| Compound | Method | Remark | Hf-O bond length in the transition state (breaking bond) [Å] | O-H bond length in the transition state (forming bond) [Å] | ν_imag of the transition state (magnitude, slab frozen) [cm⁻¹] | Bader charge on the adsorbate in the transition state (net) [e] | ZPE correction to the forward barrier [eV] |
|---|---|---|---|---|---|---|---|
| reaction Hf(CH3O)(MeCp)2(CH3)* + H* → Hf(MeCp)2(CH3)* + CH3OH* on Hf/N-terminated HfN(100) | rev-vdW-DF2 | the barrier may be far too high, as the path may not begin at the reactant's lowest pose | 2.78 | 1.17 | 825 | -0.14 | 0.08 |